DFT results

formula  symmetry  measured  method  formation energy per atom [eV/atom]
BaLa2N6 (barium lanthanum nitride)  I4/mmm  -  r²SCAN  -0.8
PbMoO4 (lead molybdenum oxide)  I41/amd  PbMoO4 (wulfenite, I41/a): formation enthalpy = -1051.9 kJ/mol (298.15 K)  HSE  -1.8
Ti6SiC4  Cmcm  -  r²SCAN  -1.0
LiZrSe2 (lithium zirconium selenide)  P-3m1  -  r²SCAN  -1.6
Zr2CS MAX phase  -  -  GGA-PBEsol  -1.5
Rh2P (rhodium phosphide)  Fm-3m  -  r²SCAN  -0.8
BaMgCdAs2  P4/nmm  -  HSE06+D3  -0.9
MgCdTe2 (magnesium cadmium telluride)  I-42d  -  r2SCAN+rVV10  -0.8
WO3 (tungsten oxide)  P212121  WO3 (monoclinic, P21/c): formation enthalpy = -842.7 kJ/mol, or -2.184 eV/atom (298 K)  r²SCAN  -2.3
LiSi11B6  P-1  -  r²SCAN  0.1
NiPd3O4 (nickel palladium oxide)  Fmmm  -  r2SCAN+U  -0.7
SnBiAsS  R3m  -  rev-vdW-DF2  -0.3
Sc2Mg12N3 (scandium magnesium nitride)  R-3m  -  r²SCAN  -0.6
intermetallic MgIn  P4/mmm  -  r²SCAN  -0.1
intermetallic Ta4Pd5Sn5  I-4  -  r²SCAN  -0.2
InSb2S4I  C2/m  -  r2SCAN+rVV10  -0.5
intermetallic TiTaReOs  F-43m  -  HSE  -0.7
TlGaTe2 (thallium gallium telluride)  I4/mcm  -  r2SCAN+rVV10  -0.4
K2MgTe4 (potassium magnesium telluride)  I-42d  -  r2SCAN+rVV10  -0.8
HfP2O6  Pa-3  -  r²SCAN  -2.8
Cs2NiInO4 (cesium nickel indium oxide)  Cmc21  -  r2SCAN+U  -1.4
Rb3Ba2Cu2  P-6m2  -  r²SCAN  0.0
TlBa2Sr2V3O12  R-3m  -  r²SCAN  -2.9
Al4B9 (aluminum boride)  R-3m  -  r²SCAN  -0.1
Ba2Ni3N2  Cmce  -  r²SCAN  -0.5
Ca3Al2Si3O12  Ia-3d  formation enthalpy = -6632.9 kJ/mol (grossular, 298 K, assessed for consistency with phase equilibria)  r²SCAN  -3.3
Gd2Y2HO4TeF  I-4m2  -  HSE  -3.1
CuScSe2 (copper scandium selenide)  P3m1  -  HSE  -1.3
Tm2B5C  Pmc21  -  GGA-PBEsol  -0.5
Y2VO5 (yttrium vanadium oxide)  Pnma  -  r²SCAN  -3.5
AgCuZnAlSe4  I-4  -  r2SCAN+rVV10  -0.6
Nb2Cr2C3  C2/m  -  r²SCAN  -0.4